interstitial O near the interface of amorphous La2O3 on amorphous SiO2, 4.4 Å into the amorphous La2O3 from interface 1, bonded to 2 La + 1 Si at charge +2, bonded to 2 La + 1 Si at charge -2 | TASK (remark: one site in one model; includes a wider rearrangement of the stack; the defect moves or rebonds away from this site; its depth differs with its charge; the same calculation in HSE06 missed its lab check) | effective correlation energy U_eff at charge state -1: -0.98 eV
As vacancy near the Al₂O₃/In-terminated InAs(001) interface, 2.0 Å deep in InAs, measured from interface 1 (upper cation-terminated (001) face of InAs against Al₂O₃), 4 In neighbours | TASK (remark: one site in one model; a nearby site is lower; a lower state of another sort isn't counted; includes a wider rearrangement of the stack; the defect moves or rebonds away from this site; not converged with the cell's size; the same calculation in HSE06 missed its lab check) | effective correlation energy U_eff at charge state +2: -0.37 eV
H_i near the o-HfO₂(100)/a-SiO₂ interface, depth 4.0 Å in o-HfO₂ (from interface 2), 1 O neighbours at q = +1, 3 Hf neighbours at q = -1 | r²SCAN (remark: one site in one model; the H stays a proton, with its electrons on the stack's own atoms; the same calculation in HSE06 missed its lab check) | effective correlation energy U_eff at charge state 0: -2.44 eV
O interstitial near the SiO₂/4H-SiC(112̄0) interface, 0.6 Å deep in the amorphous SiO₂ measured from interface #1, number of Si bonds 2 for charge +2 e and 2 for charge -2 e | TASK (remark: one site in one model; the defect moves or rebonds away from this site; the same calculation in HSE06 missed its lab check) | effective correlation energy U_eff at charge state +1: -0.59 eV
an N vacancy near the interface of Al2SiO5 on GaN(0001), 6.1 Å into the GaN from interface 2, the N face, (000-1), of GaN against Al2SiO5, at a site bonded to 4 Ga | HISS (remark: one site in one model; the same calculation in HSE06 missed its lab check) | effective correlation energy U_eff at charge state +1: 2.88 eV | effective correlation energy U_eff at charge state 0: -0.37 eV
O_i near the o-Hf₀.₅Zr₀.₅O₂(100)/a-SiO₂ interface, 4.4 Å deep in the amorphous SiO₂ measured from interface #1, number of Si bonds 2 for charge 0 e and 2 for charge -2 e | HSE (remark: one site in one model; the defect moves or rebonds away from this site; not converged with the cell's size; its depth differs with its charge; this method missed its lab check) | effective correlation energy U_eff at charge state -1: 1.55 eV
interstitial H near the interface of SiO2 on Si(110), 1.3 Å into the amorphous SiO2 from interface 1, bonded to 2 Si at charge +1, bonded to 1 Si at charge -1 | HSE (remark: one site in one model; its rebonding leaves an atom further out short of a bond; its depth differs with its charge; this method missed its lab check) | effective correlation energy U_eff at charge state 0: -0.38 eV
Ga vacancy near the HfO₂/GaN(0001) interface, in GaN, 6.1 Å from interface 1 (GaN (0001), Ga face, against HfO₂), 4 N neighbours | TASK (remark: one site in one model; the defect moves or rebonds away from this site; a broken-symmetry spin state; the same calculation in HSE06 missed its lab check) | effective correlation energy U_eff at charge state +2: -0.38 eV | effective correlation energy U_eff at charge state +1: -0.13 eV
interstitial O₂ molecule in amorphous In-Ga-Zn oxide (In:Ga:Zn = 1:1:2), mean over sites next to voids | r²SCAN (remark: a learned potential made the glass; not checked against measurements, and a related check on crystals missed) | effective two-electron correlation energy (U_eff): 0.04 eV
N vacancy near the interface of SiO2 on Si3N4 (model 2), at a depth of 6.3 Å in amorphous Si₃N₄ from interface 2, 3-fold coordinated by Si | HSE (remark: one site in one model; its rebonding leaves an atom further out short of a bond; this method missed its lab check) | effective correlation energy U_eff at charge state +2: 0.43 eV
interstitial H near the interface of HfO2/SiO2 on Si(001) (model 2), 0.6 Å into the Si from interface 4, the lower (001) face of Si against SiO2, bonded to 1 O at charge +1, bonded to 1 Hf + 1 Si at charge -1 | TASK (remark: one site in one model; its depth differs with its charge; the same calculation in HSE06 missed its lab check) | effective correlation energy U_eff at charge state 0: -1.70 eV
O interstitial near the amorphous Al₂O₃/amorphous InGaZn₄O₇ interface, 0.1 Å deep in the amorphous Al₂O₃ measured from interface #1, number of bonds: 2 to O for charge +2 e, 2 to Al and 3 to Zn for charge -2 e | HSE (remark: one site in one model; not converged with the cell's size; its depth differs with its charge; this method missed its lab check) | effective correlation energy U_eff at charge state +1: -0.91 eV
Al vacancy near the pseudomorphic Al₀.₂₅Ga₀.₇₅N/GaN(0001) interface, d = 3.5 Å into Al₀.₂₅Ga₀.₇₅N from interface 2, (0001̄) N-face of GaN abutting Al₀.₂₅Ga₀.₇₅N, NN: 4 N | HISS (remark: one site in one model; the same calculation in HSE06 missed its lab check) | effective correlation energy U_eff at charge state -1: 0.56 eV | effective correlation energy U_eff at charge state -2: 0.44 eV
nitrogen on the oxygen site near the interface of a-SiO₂ on a-InGaZnO₄, z = 6.5 Å into a-InGaZnO₄ (z = 0 at interface 1), bonding neighbors: 1 Ga, 1 In, 1 Zn | TASK (remark: one site in one model; includes a wider rearrangement of the stack; its depth differs with its charge; the same calculation in HSE06 missed its lab check) | effective correlation energy U_eff at charge state +1: -0.67 eV | effective correlation energy U_eff at charge state 0: 0.01 eV
C interstitial near the amorphous Al₂O₃/amorphous InGa₃Zn₂O₈ interface, 0.8 Å into the amorphous InGa3Zn2O8 from interface 2, bonded to 1 Ga + 2 O at charge +2, bonded to 1 Ga + 1 In + 1 O at charge 0 | HSE (remark: one site in one model; includes a wider rearrangement of the stack; this method missed its lab check) | effective correlation energy U_eff at charge state +1: -1.17 eV
In_As near the HfO₂/In-terminated InAs(001) interface, 1.1 Å into the InAs from interface 2, the lower cation-terminated (001) face of InAs against HfO2, at a site bonded to 4 In | HISS (remark: one site in one model; includes a wider rearrangement of the stack; not converged with the cell's size; its depth differs with its charge; the same calculation in HSE06 missed its lab check) | effective correlation energy U_eff at charge state +2: 0.44 eV | effective correlation energy U_eff at charge state +1: -0.16 eV
an As vacancy near the interface of Al2O3 on cation-terminated In0.5Ga0.5As(001), 4.9 Å into the In0.5Ga0.5As from interface 1, the upper cation-terminated (001) face of In0.5Ga0.5As against Al2O3, at a site bonded to 2 Ga + 2 In | r²SCAN (remark: one site in one model; the defect moves or rebonds away from this site; includes a wider rearrangement of the stack; the same calculation in HSE06 missed its lab check) | effective correlation energy U_eff at charge state -2: 0.01 eV
N_O near the interface of the SiO₂-capped polar faces of Al₀.₂₅Ga₀.₇₅N, interface 2 between Al₀.₂₅Ga₀.₇₅N (N face, (0001̄)) and amorphous SiO₂, 2.5 Å into the SiO₂, 2 Si nearest neighbours | HISS (remark: one site in one model; the same calculation in HSE06 missed its lab check) | effective correlation energy U_eff at charge state 0: 1.17 eV
Al on Hf's site near the interface of amorphous HfO2 on amorphous Al2O3, 5.5 Å into the amorphous HfO2 from interface 2, at a site bonded to 6 O | TASK (remark: one site in one model; involves a charge at which the stack's own anions bond to each other; the same calculation in HSE06 missed its lab check) | effective correlation energy U_eff at charge state 0: -0.31 eV
interstitial H near the interface of amorphous Al2O3 on bixbyite In2O3(001), 2.1 Å into the bixbyite In2O3 from interface 1, bonded to 1 O at charge +1, bonded to 1 In at charge -1 | TASK (remark: one site in one model; not converged with the cell's size; its depth differs with its charge; the same calculation in HSE06 missed its lab check) | effective correlation energy U_eff at charge state 0: -3.26 eV
In vacancy near the pseudomorphic In₀.₅Ga₀.₅As/InP(001) interface, 6.7 Å into the InP from interface 1, site bonded to 4 P | HISS (remark: one site in one model; the defect moves or rebonds away from this site; the same calculation in HSE06 missed its lab check) | effective correlation energy U_eff at charge state +2: -0.69 eV | effective correlation energy U_eff at charge state +1: 1.34 eV